Calculated properties

a coherent epitaxial Re film on Ag(111) (1 ML coverage) was studied in r2SCAN+rVV10, where its work function Φ equals 5.89 eV, its d_min(first layer–Ag_sub) equals 2.84 Å, its QTAIM (Bader) charge per atom of the first layer equals 0.02 e, its magnitude of the Hirshfeld spin population N↑ − N↓ per atom in the top layer equals 0.42 Bohr magnetons and its d-band center of the top layer relative to the Fermi level equals -0.51 eV. The Al–vacancy complex (Al(Zn)–V(Zn)) in indium gallium zinc oxide (InGaZnO4) (P2/m) (Ga and Zn ordered in rows, charge 0, spin 1/2, about C1 symmetry, nucleus: In with 6 O at 2.10 to 2.28 Å, 4.62 Å from the atom with the most spin) was studied in r2SCAN on HSE06 geometries (remark: this charge is never the stable one), where its indium-115 quadrupole coupling constant eQV_zz/h equals 209 MHz and its N↑ − N↓ in the atom's Voronoi cell equals 0.000 electrons. The reaction O-H* + SiMe3(NHSiMe3) → O-SiMe2(NHSiMe3)* + CH4 (first ligand exchange) on amorphous SiO2 with a surface OH density of 4.1 nm⁻² (1.45 nm² supercell) was studied in r2SCAN+rVV10 (remark: not checked against measurements; one patch of a glass that a learned potential made), where its adsorption energy E_ads of the reactant (negative = exothermic) equals -1.20 eV, its E(separated products) − E(separated reactants) equals -1.85 eV, its reaction energy at the best site found, after byproduct desorption and relative to the separated reactants equals -2.23 eV, its relative energy of the adsorbed product state before desorption (separated reactants = 0) equals -2.11 eV and its energy cost of releasing the product molecule from the surface into the gas phase equals 0.26 eV. Within PBEsol, Th segregated at the Σ7 (321)[-111] symmetric tilt grain boundary in fcc Ir (Γ = 1/0.83 atoms/nm²) (remark: only its sign in r2SCAN was checked against measurements) is found to have a ΔW_sep per solute atom (Rice-Wang), as-cleaved solute site, negative for embrittlement of -2.65 eV. Within r2SCAN+rVV10//rev-vdW-DF2, Al(EtCp) adsorbed on Al/Co-terminated CoAl(110) (remark: the same calculation in rev-vdW-DF2 missed its lab check on binding energies; the slab's lower magnetic state isn't used) is found to have a harmonic Gibbs free energy of adsorption at 10 Pa and 200 °C of -2.31 eV, a harmonic Gibbs free energy of adsorption at 10 Pa and 300 °C of -2.03 eV and a harmonic Gibbs free energy of adsorption at 10 Pa and 400 °C of -1.76 eV. The reaction Al-N + NH3 → Al-NH2 + H-N of one molecule with one Al-N bond in a-AlN (one 2.06 Å bond, chosen for its low-lying saddle point, between the attacked Al (bonded to 5 N) and the leaving N (bonded to 4 Al, at 99°, 116° and 137° to the bond)) was studied in r2SCAN+rVV10 (remark: a learned potential made the glass; other bonds change too), where its zero-point vibrational energy correction for the pre-reactive complex with respect to the separated molecule and glass equals 0.13 eV, its ZPE correction to the TS energy (relative to the gas-phase molecule and the empty glass) equals 0.02 eV and its reaction-energy zero-point correction ΔZPE (free gas and pristine glass as reference) equals 0.15 eV. polar orthorhombic (Pca21) ZrO2 with Yb on 12.5% of the cation sites and compensating vacancies on 3.12% of the O sites (at zero stress, single quasirandom Zr28Yb4O62 supercell without domain walls, tensor axes: 1 long axis, 3 along P (P = 0 in fluorite)) was studied in PBEsol (remark: not checked against measurements; functionals disagree widely), where its piezoelectric coefficient e33 equals -0.41 C/m2. one copper atom on free-standing monolayer 1H-MoS2 with one molybdenum vacancy was studied in HSE06+rVV10 on r2SCAN+rVV10 geometries (remark: not checked against measurements; the saddle is unconfirmed; leaving the opening costs more), where its trans-sheet penetration energy barrier measured from the as-landed position equals 0.04 eV and its barrier to cross the sheet from its most stable binding site equals 0.31 eV.